First-principles data

compound, symmetry, system, theory, remark, density of electronic states g(E) within roughly 0.4 eV on either side of the Fermi level [states/eV per atom]
HfSe8Ta2Ti, -, ultrathin sheet, r²SCAN, doubtful: the cell's symmetry or starting geometry may have kept it from a lower structure, 0.395
Ti2Pd3Ag, P4mm, "Zn substituting for Ag, 1 in 4", r²SCAN, -, 0.487
GePt2Y, "Pnma, no. 62", -, r²SCAN, -, 0.338
Nb14MoRh, P4/mmm, "Zr substituting for Nb (site 1 of 5), 1 in 28", r²SCAN+SOC, -, 1.047